[r2SCAN on r2SCAN+rVV10 geometries] adsorbate-free Si(100) with buckled Si-Si dimers in a p(2×2) arrangement, surface Si atom (bonded to H and 3 Si; 0.3 Å below the adsorbate-free surface's top heavy atom) beside reacted SiH3(NiPr2) (split into C6H16NSi (on Si) and H (on Si)), adsorbed at an areal density of 0.85/nm² (remark: other products may be lower): Bader charge of Si (ground state) = 0.59 e, Bader charge of Si (with the core hole, counting its charge) = -0.62 e
[r2SCAN meta-GGA] InAl7N8 (space group Cm, no. 8), titanium on the indium site (Ti_{In}), ordered alloy: Bader charge of the Ti atom (defect charge +1) = 2.05 e
[HSE06-D3//r2SCAN+rVV10] AlMe2Cl adsorbed on fluorinated MgO(111), with 13.1 bridging F per nm², intact molecule, surface coverage 1.09 nm^-2 (remark: not checked against measurements): adsorption energy (against half a free [AlMe2Cl]2 molecule) = 0.03 eV
[HSE06 hybrid DFT] V_Si near the interface of Si0.75Ge0.25 grown pseudomorphically on Si(001), 2.0 Å into Si from interface 1, 4-fold Si-coordinated site (remark: one site in one model; one charge is only metastable; a nearby site is lower; a lower state of another sort isn't counted; this method missed its lab check): vertical level above valence band of Si0.75Ge0.25 (charge +1 to 0) = 0.04 eV, relaxation energy after the vertical transition (charge +1 to 0) = 0.15 eV, mass-weighted displacement ΔQ between the charge states (+1/0) = 5.7 amu^½ Å
[ωB97M(2)//PBE0-D3(BJ)] the gas-phase reaction Al(N(CH3)2)2Br → AlH(N(CH3)2)Br + CH3NCH2 (remark: the same calculation in ωB97M-V missed its lab check on main-group barriers): activation enthalpy at 298 K (one step) = 180.0 kJ/mol
[r2SCAN + transition-state theory with r2SCAN vibrations] palladium silicide (space group P-62m, no. 189), silicon vacancy (V_{Si}) (remark: this method missed its lab check on diffusion in compounds; the barrier is too low for transition-state theory; the vibrations may not be converged with the k-points; the crystal distorts easily, so it may depend on the cell; may be far off, as the crystal is nearly unstable): log10 of the defect's own diffusion coefficient in cm²/s at 300 °C (along c) = -3.2
[HSE06 on r2SCAN geometries] a-InGaZnO (In:Ga:Zn = 5:1:3), Zn atom (bonded to 4 O at 1.90 to 2.02 Å), quenched structure 3, no defects (remark: such values missed their lab check; a learned potential made the glass): quadrupole coupling C_Q of ⁶⁷Zn = 22.9 MHz
[r2SCAN+rVV10] wurtzite Al0.75Sc0.25N with Lu on 4.17% of the cation sites, stress-free, one quasi-random Al34Sc12Lu2N48 cell: mean Born effective charge of N (perpendicular to c) = -2.73 e, mean Born effective charge of N (along c) = -2.88 e
[HSE06 on r2SCAN geometries] a-InGaZnO4 (cooling rate 3 K/ps), Ga atom (bonded to 5 O; 2.63 Å from the defect) at interstitial H (charge -1; as a hydroxyl; nearest metals Ga at 2.4 Å, Ga at 2.5 Å, Zn at 2.5 Å, Ga at 2.6 Å and In at 2.7 Å) (remark: such values missed their lab check; a learned potential made the glass; metals trap two of the electrons, and in HSE06 such forms are almost never as stable as charge +1; includes a lasting rearrangement of the glass): quadrupole coupling C_Q of ⁷¹Ga = -8.7 MHz
[HSE06 (partly with r2SCAN force constants) + T-matrix and Boltzmann transport] 3C-SiC (space group F-43m), Se on C's site, charge +1, 1 unpaired electron, no free-carrier scattering (remark: the same calculation in r2SCAN missed its lab check on dopants that give free carriers; the defect's scattering is probably a little low; leaves out scattering by the defect's spin or reorientation; may not be converged in the phonon mesh): threshold defect concentration (lowering the lattice thermal conductivity at 300 K by 10%) = 2.2e+18 cm⁻³, threshold defect concentration (lowering the lattice thermal conductivity at 300 K by 50%) = 5.4e+19 cm⁻³
[r2SCAN meta-GGA] beta-silicon nitride, oxygen–vacancy complex (O_{N}–V_{N}), charge 0, C1 but nearly Cs symmetry, atom: the defect's O, with 2 Si as neighbours: bond angle Si-O-Si = 124 degrees
[PBEsol ΔSCF on r2SCAN+rVV10 geometries] clean (111) surface of rhodium, surface Rh atom (bonded to 9 Rh, and to Cl of the adsorbate; level with the adsorbate-free surface's top heavy atom; one of 6 alike) beside reacted Si2Cl6 (split into 2 × Cl2Si (on Rh) and 2 × Cl (on Rh)), adsorbed at an areal density of 1.01/nm² (remark: its lab check passed, but had no case like this; other products may be lower): core-level Rh 3d5/2 binding energy (from the Fermi level, calibrated to one measured line) = 306.87 eV, core-level Rh 3d5/2 binding-energy shift (relative to the substrate's own line) = -0.35 eV
[r2SCAN+rVV10//rev-vdW-DF2] the reaction SiSiSi* → Si2* + Si* on Ir(211) (remark: not checked against measurements; an adsorbate's atoms are at most weakly bonded to each other): reaction energy (each species adsorbed separately) = 0.48 eV
[rev-vdW-DF2//r2SCAN+rVV10] Mo(110), with half a layer of O in threefold hollows (2×1), reaction N2H4 → NHNH2* + H* (dissociative adsorption), 1.12 nm² cell (remark: not checked against measurements): adsorption energy before reaction (negative if bound) = -1.58 eV, reaction energy (from the separated reactants to the product) = -1.66 eV, reaction energy (from the separated reactants to the product, at the best site found) = -2.41 eV
[HSE06 on r2SCAN+rVV10 geometries] vacancy-compensated Ba-doped Pca2₁ ZrO2, Ba on 9.38% of cation sites and vacancies on 4.69% of O sites, 0 GPa, one Zr29Ba3O61 quasirandom supercell, spatially uniform +P to −P switching, cross-plane oxygen motion through Pbcm (remark: not checked against measurements; the polar phase is strongly distorted; includes an atom's hop to another site): switching barrier = 111.7 meV per formula unit
[r2SCAN+rVV10//rev-vdW-DF2] solid Mo(C5H4tBu)2Br2, crystal of discrete molecules, P21212, 2 f.u. per primitive cell (remark: the same calculation in rev-vdW-DF2 missed its lab check on differences between like compounds; melting and decomposition are ignored): log10 of the vapor pressure in Pa (25 °C) = -11.1, log10 of the vapor pressure in Pa (225 °C) = -0.1, log10 of the vapor pressure in Pa (275 °C) = 1.4, log10 of the vapor pressure in Pa (325 °C) = 2.6, sublimation temperature at a vapor pressure of 1 Torr = 576 K
[PBE0-D3(BJ)//ωB97X-D3(BJ)] ion-pair production in the gas phase (e + C2HF5 → C2F5⁺ + H⁻ + e), parent molecule: pentafluoroethane (remark: not checked against measurements): thermochemical threshold energy at 0 K = 12.88 eV
[optB88-vdW//rev-vdW-DF2] conversion of Ti(CH3CH(CH2)CH3)Cl3 to Ti(CH3C(CH2)CH3)Cl3 + H (all species adsorbed) on the Al termination of Al3Ti(110) (remark: the same calculation in rev-vdW-DF2 missed its lab check; further bonds break past the saddle): activation barrier from the adsorbed reactant = 0.74 eV
[transition-state theory on rev-vdW-DF2//r2SCAN+rVV10] Cu2O(100) with a bridging OH density of 5.6 nm⁻², as a model of the native oxide on Cu, reaction O-H* + RuCpEt(CO)2 → O-Ru(C5H5)(CO)2* + C2H6 (RuCpEt(CO)2 = dicarbonyl(cyclopentadienyl)(ethyl)ruthenium), 1.43 nm² surface unit cell, gas-phase pressure of 10 Pa (remark: this method missed its lab check on sticking probabilities; with estimated vibrations): log10 of the net rate per site in s⁻¹, ignoring competing reactions (150 °C) = -14.1, log10 of the net rate per site in s⁻¹, ignoring competing reactions (250 °C) = -11.8, log10 of the net rate per site in s⁻¹, ignoring competing reactions (350 °C) = -10.2, log10 of the net rate per site in s⁻¹, ignoring competing reactions (450 °C) = -9.0
[r2SCAN + harmonic transition-state theory] niobium trialuminide (space group I4/mmm, no. 139), F_{i} migration, along the fastest diffusion direction, in the (001) plane (remark: not checked against measurements; a lower path may have been missed; the barrier differs much at the rougher settings that chose the path): log10 of the diffusivity in m²/s (100 °C) = -12.3, log10 of the diffusivity in m²/s (400 °C) = -9.8, log10 of the diffusivity in m²/s (800 °C) = -8.6, activation energy of diffusion (Arrhenius slope at 400 °C) = 0.43 eV, log10 of the diffusion prefactor D0 in m²/s (400 °C) = -6.6
[r2SCAN meta-GGA] tetragonal Al3Ru2 (space group I4/mmm), chlorine-on-aluminum substitution, the 4e Al site: relaxation volume (245-site supercell) = 2.5 Å³, distance from the defect atom to the nearest Ru atom = 2.32 Å, displacement of the Cl defect atom from the center of its site = 0.25 Å, Bader charge of the Cl defect atom = -0.70 e
[DD-RSH-CAM] α-quartz SiO2 (space group P3221), Bi on Si's site (remark: a further charge may be stable; this method missed its lab check): highest stable charge = 1 e, lowest stable charge = -3 e
[ωB97M-V/C-PCM//B3LYP-D4 with no outer waters and a literature proton hydration energy] solution-phase equilibrium [Pb(OH)(H2O)4]⁺ ⇄ [Pb(OH)2(H2O)2] + H⁺ + H2O (solvent: water) (remark: the same calculation in ωB97M-V/SMD missed its lab check): pKa at 25 °C = 6.9
[r2SCAN with semicore states] a-InGaZnO (In:Ga:Zn = 4:2:3), O atom (bonded to 1 In, 1 Ga and 1 Zn at 1.84 to 2.13 Å), quenched structure 3, no defects (remark: such values missed their lab check; a learned potential made the glass): quadrupole coupling C_Q of ¹⁷O = 4.41 MHz
[r2SCAN+rVV10 on rev-vdW-DF2 geometries] (0001) face of bare cobalt, ordered monolayer of the thiol C8H18S (R-SH → RS* + ½ H2, R = octyl), 1-molecule cell, 4.76 molecules/nm² (remark: not checked against measurements): reaction energy per molecule (from the uncoated surface and the gas, negative if favourable) = -2.30 eV, work function of the uncoated surface = 5.12 eV
[r2SCAN with semicore states] amorphous In-Zn oxide (In:Zn = 1:3), In atom (bonded to 6 O at 2.19 to 2.30 Å), defect-free, quenched sample 4 (remark: such values missed their lab check, which had only other elements; a learned potential made the glass): quadrupole coupling C_Q of ¹¹⁵In = 154 MHz
[TASK on r2SCAN geometries] niobium-doped In2O3 (Ia-3) with [Nb_In] = 1.9×10²¹ cm⁻³ (6.25% of that sublattice), charge-neutral periodic doping, site bonded to 6 oxygen atoms, cell fixed to the undoped r2SCAN lattice, dopant site symmetry 2, no spin-orbit interaction (remark: not checked against measurements; another form is close in energy, and other methods may prefer it): shift on doping of the lowest level into which the valence band edge splits (minority spin) = -0.143 eV, spectral weight of the lowest level into which the valence band edge splits (minority spin) = 23 %, shift on doping of the second-lowest level into which the valence band edge splits (minority spin) = -0.093 eV, spectral weight of the second-lowest level into which the valence band edge splits (minority spin) = 59 %
[binary-encounter-Bethe (BEB) theory on Hartree-Fock orbitals with an ωB97M-V threshold] gaseous MoS, name: molybdenum monosulfide (remark: not checked against measurements; its ionization threshold is unsure; Hartree-Fock's electronic state may differ from DFT's): total electron-impact ionization cross section at 50 eV = 9.67 Å², total electron-impact ionization cross section at 70 eV = 9.67 Å², total electron-impact ionization cross section at 100 eV = 9.05 Å², total electron-impact ionization cross section at 200 eV = 6.87 Å², total electron-impact ionization cross section at 500 eV = 3.92 Å², total electron-impact ionization cross section at 1000 eV = 2.35 Å²
[r2SCAN (VASP)] aluminium phosphide (space group F-43m, no. 216), Zr on Al's site at the intrinsic stacking fault on (111), net charge +1 e: Bader charge of Zr (on the site nearest the fault plane) = 1.9 e, shortest Zr-P distance (on the site nearest the fault plane) = 2.515 Å, displacement of Zr off its site (on the site nearest the fault plane) = 0.09 Å, Bader charge of Zr (far from the fault) = 1.9 e, shortest Zr-P distance (far from the fault) = 2.513 Å, displacement of Zr off its site (far from the fault) = 0.01 Å
[LDA on r2SCAN+rVV10 geometries] freestanding (001)-oriented HfO2 thin film 6 cation layers thick, cut from the ferroelectric orthorhombic Pca2_1 phase, polar axis along c, 1×2 supercell (52 Å²) with 2 OH⁻ adsorbed on the positive surface and 2 H⁺ on the negative, 1 Zr substituting for Hf in the negative surface's outermost cation layer (remark: the same calculation in r2SCAN+rVV10 missed its lab check): segregation energy from the film's middle (negative if favorable) = -0.113 eV per Zr
[ωB97X-D3(BJ)] gaseous CH2FCF3⁻, doublet, much stretched, anion of: 1,1,1,2-tetrafluoroethane (remark: the ion is at best metastable): least positive Hirshfeld charge on one F atom = -0.60 e, most positive Hirshfeld charge on one F atom = -0.11 e, lowest Hirshfeld spin population on one F atom = 0.01, highest Hirshfeld spin population on one F atom = 0.22
[LAK on r2SCAN geometries] amorphous In-Ga-Zn oxide (In:Ga:Zn = 1:4:1), O vacancy (charge +1; the missing O was bonded to 1 In and 2 Ga; nearest metals Ga at 1.8 Å, Ga at 1.9 Å, In at 2.2 Å, Ga at 3.0 Å and Ga at 3.2 Å) (remark: not checked against measurements; a learned potential made the glass; this form is never the stable one in HSE06): standard deviation of the whole ESR pattern from In, Ga and H hyperfine splittings = 48.4 mT, standard deviation of the whole ESR pattern from In, Ga and H hyperfine splittings (without the nucleus that adds most) = 16.4 mT, participation ratio of the spin (as a share of a cell of about 170 atoms) = 0.045